According to r2SCAN, Ga on Zn's site next to Li on Zn's site in wurtzite ZnO (P63mc) (charge 0) (remark: such values missed their lab check) has a defect-induced change in the 1s binding energy of one oxygen atom 1.1 Å from the center of the defect (initial-state model, relative to the perfect crystal) of 0.02 eV, a defect-induced change in the 1s binding energy of one oxygen atom 2.1 Å from the center of the defect (initial-state model, relative to the perfect crystal) of -0.65 eV, an O 1s ΔBE (initial state, defective minus perfect crystal, 2-atom average at 2.5 Å from the defect center) of 0.56 eV, an O 1s ΔBE (initial state, defective minus perfect crystal, 2-atom average at 3.1 Å from the defect center) of -0.74 eV and a defect-induced change in the 1s binding energy of one oxygen atom 3.3 Å from the center of the defect (initial-state model, relative to the perfect crystal) of 0.57 eV. According to r2SCAN, the (Al_Zr + V_O) complex in baddeleyite (ZrO2) (net charge -1, at the O lattice position having 4 Zr atoms 2.15 to 2.27 Å away) (remark: such values missed their lab check) has a defect-induced change in the 1s binding energy of one oxygen atom 3.3 Å from the center of the defect (initial-state model, relative to the perfect crystal) of -0.73 eV, a defect-induced change in the 1s binding energy of one oxygen atom 3.4 Å from the center of the defect (initial-state model, relative to the perfect crystal) of -0.01 eV and a defect-induced change in the 1s binding energy of one oxygen atom 3.5 Å from the center of the defect (initial-state model, relative to the perfect crystal) of -0.02 eV.